[VASP (PBEsol)] ZnTe, doped with 10^17.65 cm⁻³ P, grown at 450 °C with anion share 0.35: log10 p (cm^-3) = 17.56, E_A − E_V = 0.0447 eV, supersaturation Δμ = -0.463 eV
[VASP (PBEsol)] Be-doped BAs (10^18.55 cm⁻³) grown at 900 °C with an anion share of 0.1: log10 p (cm^-3) = 18.51, common logarithm of the solubility per cubic centimeter = 19.87, supersaturation Δμ = -0.529 eV
[HSE (25% exact exchange in Si, 33% in Ge) defect energies with mass action] silicon–germanium containing 30% germanium and 10^18.65 boron atoms/cm³, annealed at 725 °C following growth at 900 °C in a hydrogen ambient of 10^−1.5 bar: log10 p (cm^-3) = 18.65, supersaturation Δμ = -0.0362 eV
[VASP (PBEsol)] GaAs–GaP alloy (20% GaP) doped with Be to 10^18.8 cm⁻³ and grown at 1000 °C at anion share 0.58: log10 p (cm^-3) = 18.80, supersaturation Δμ = -0.920 eV
[VASP (PBEsol with hybrid band edges)] Be-doped BP (10^19.3 cm⁻³) grown at 1100 °C with an anion share of 1: log10 p (cm^-3) = 19.29, E_A − E_V = 0.0792 eV, supersaturation Δμ = 0.552 eV
[VASP (PBEsol with hybrid band edges)] Ga-doped Ge (10^19.75 cm⁻³) grown at 700 °C: log10 p (cm^-3) = 19.75, common logarithm of the solubility per cubic centimeter = 20.49, supersaturation Δμ = -0.416 eV
[VASP (PBEsol with hybrid band edges)] CuGaSe2 containing 10^18.5 Na atoms/cm³, grown at 600 °C, anion richness 0.8 (0 = anion-poor, 1 = anion-rich) and copper share 1: log10 p (cm^-3) = 17.56, log₁₀ of the concentration of compensating charges in cm⁻³ = 18.38, supersaturation Δμ = 0.0196 eV
[our DFT code (r²SCAN)] CuAlO2, doped with 10^17.5 cm⁻³ Mg, grown at 1100 °C with anion share 0.8 and copper share 1: log10 p (cm^-3) = 19.28, log₁₀ of the concentration of compensating charges in cm⁻³ = 14.17, supersaturation Δμ = -1.46 eV
[VASP (PBEsol)] P-doped MoTe2 (10^18 cm⁻³) grown at 650 °C with an anion share of 0.3: log10 p (cm^-3) = 16.60, E_A − E_V = 0.265 eV, supersaturation Δμ = 0.398 eV
[VASP (PBEsol with hybrid band edges)] K-doped SnS (10^18.9 cm⁻³) grown at 500 °C with an anion share of 1: log10 p (cm^-3) = 19.35, E_A − E_V = 0.00140 eV, log₁₀ of the concentration of compensating charges in cm⁻³ = 12.84, supersaturation Δμ = -0.146 eV
[VASP (PBEsol with hybrid band edges)] 675 °C-annealed WS2 with a MoS2 content of 20% and niobium doping of 10^16.8 cm⁻³ (growth conditions: 800 °C, anion share 0.6, 10^−4 bar hydrogen) (remark: hydrogen from H2 or its compound with the anion, whichever gives it the lower chemical potential): log10 p (cm^-3) = 16.21, supersaturation Δμ = -1.31 eV
[VASP (PBEsol with hybrid band edges)] 4H-SiC, doped with 10^17.58 cm⁻³ Al, grown at 1400 °C with anion share 1 and 10^−1 bar of hydrogen, annealed at 1400 °C (remark: hydrogen from H2 or its compound with the anion, whichever gives it the lower chemical potential): log10 p (cm^-3) = 15.61, log₁₀ of the concentration of compensating charges in cm⁻³ = 12.17, supersaturation Δμ = -0.899 eV
[VASP (PBEsol)] Zn-doped GaSb (10^18.16 cm⁻³) grown at 425 °C with an anion share of 0.7: log10 p (cm^-3) = 18.70, common logarithm of the solubility per cubic centimeter = 20.56, supersaturation Δμ = -0.779 eV
[our DFT code (r²SCAN)] Be-doped GaAs (10^18.36 cm⁻³) grown at 500 °C with an anion share of 0.65: log10 p (cm^-3) = 18.36, E_A − E_V = 0.0202 eV, supersaturation Δμ = -0.643 eV
[VASP (PBEsol with hybrid band edges)] Be-doped GaP (10^19 cm⁻³) grown at 1000 °C with an anion share of 0.5: log10 p (cm^-3) = 18.99, E_A − E_V = 0.0392 eV, log₁₀ of the concentration of compensating charges in cm⁻³ = 17.23, supersaturation Δμ = -0.279 eV
[our DFT code (r²SCAN)] zinc-doped GaP with a dopant concentration of 10^20.7 cm⁻³, annealed at 475 °C after growth at 1000 °C, an anion share of 0.7 and a hydrogen partial pressure of 10^−1 bar: log10 p (cm^-3) = 20.66, log₁₀ of the concentration of compensating charges in cm⁻³ = 19.23, supersaturation Δμ = 0.269 eV
[VASP (PBEsol)] silicon grown at 1000 °C with gallium and carbon doping concentrations of 10^18 and 10^19 cm⁻³: log10 p (cm^-3) = 17.91
[VASP (PBEsol)] CuInSe2 with a CuInS2 content of 17% and sodium doping of 10^15 cm⁻³, for a growth temperature of 350 °C, an anion share of 1 and a copper share of 0.75: log10 p (cm^-3) = 20.66, log₁₀ of the concentration of compensating charges in cm⁻³ = 17.73, supersaturation Δμ = -0.254 eV
[VASP (PBEsol with hybrid band edges)] Cd-doped GaSb (10^19 cm⁻³) grown at 525 °C with an anion share of 0.45: log10 p (cm^-3) = 19.00, log₁₀ of the concentration of compensating charges in cm⁻³ = 14.68, supersaturation Δμ = -0.156 eV
[VASP (PBEsol)] WS2, doped with 10^19.47 cm⁻³ Ta, grown at 650 °C with anion share 0.3: log10 p (cm^-3) = 18.95, E_A − E_V = 0.110 eV, common logarithm of the solubility per cubic centimeter = 20.71, supersaturation Δμ = -0.644 eV
[our DFT code (r²SCAN)] MoSe2, doped with 10^20.6 cm⁻³ Nb, grown at 1100 °C with anion share 0.8: log10 p (cm^-3) = 20.60, E_A − E_V = 0.0840 eV, supersaturation Δμ = -0.277 eV
[VASP (PBEsol with hybrid band edges)] Ta-doped WSe2 (10^18 cm⁻³) grown at 1100 °C with an anion share of 0.1: log10 p (cm^-3) = 17.27, E_A − E_V = 0.158 eV, common logarithm of the solubility per cubic centimeter = 20.84, supersaturation Δμ = -1.40 eV
[VASP (PBEsol with hybrid band edges)] B-doped Ge (10^17.9 cm⁻³) grown at 750 °C: log10 p (cm^-3) = 17.90, supersaturation Δμ = -0.224 eV
[VASP (PBEsol with hybrid band edges)] Li-doped ZnSe (10^18 cm⁻³) grown at 1000 °C with an anion share of 1: log10 p (cm^-3) = 17.13, supersaturation Δμ = -0.624 eV